PdBaSiGe2 (100) [I4mm, #107], 4.5 Å thick film by PBEsol -> γ_surf 0.86 J/m²
Sr2LuNbO6 [P21/c], (010) surface, 5.8 Å film by r2SCAN+D3(BJ) -> γ_surf 1.36 J/m²
Ta3W2Mo intermetallic [P4/mmm, #123], (110) slab, 4.5 Å thick film by PBEsol -> γ_surf 3.11 J/m²
La3NPBi (110) [P2_1/m, #11], 7.7 Å thick film by PET-OMat-S (machine-learned potential) -> γ_surf 0.62 J/m²
Ag2CuSnSe4 (silver copper tin selenide) [I-42m, #121], (100) slab, 8.5 Å thick film by r2SCAN+D3(BJ) -> γ_surf 0.70 J/m²
CaLaSi2 (calcium lanthanum silicide) [Cmcm, #63], (001) slab, 9.8 Å thick film by GAM (remark: doubtful: it includes the strain energy of another functional's geometry) -> γ_surf 0.94 J/m²
rock-salt SrS [Fm-3m], (110) surface, 8.4 Å film by MACE-MPA-0 (machine-learned potential) -> γ_surf 0.79 J/m²
ZrNi2Sn intermetallic [P6_3/mmc, #194], (10-10) slab, 11.0 Å thick film by PET-OMat-S (machine-learned potential) -> γ_surf 1.90 J/m²
filled β-Mn-type Pd2Mo3N (001), 8.5 Å thick film by r²SCAN -> γ_surf 2.74 J/m²
Fe5Ir4 intermetallic [I4/mmm, #139], (100) slab, 7.8 Å thick film by PBEsol -> γ_surf 3.23 J/m²
CoSn2 intermetallic [I4/mcm, #140], (101) slab, 8.2 Å thick film by MACE-MPA-0 (machine-learned potential) -> γ_surf 0.79 J/m²
Ba2Au2SnAs (barium gold tin arsenide) [P-6m2, #187], (11-20) slab, 9.2 Å thick film by PBEsol -> γ_surf 0.72 J/m²
half-Heusler CdNaAs (110), 4.6 Å thick film by SCAN+rVV10 (remark: doubtful: it includes the strain energy of another functional's geometry) -> γ_surf 0.42 J/m²
BaMg2Ga6 intermetallic [Immm, #71], (100) slab, 4.3 Å thick film by r2SCAN+SOC (remark: doubtful: it includes the strain energy of another functional's geometry) -> γ_surf 0.70 J/m²
Y3Ni2CuAl3 intermetallic [P-62m, #189], (10-10) slab, 6.0 Å thick film by PBEsol -> γ_surf 1.63 J/m²
ScTi4Rh5 intermetallic [P4/mmm, #123], (110) slab, 8.4 Å thick film by HSE06 (remark: doubtful: it includes the strain energy of another functional's geometry) -> γ_surf 1.81 J/m²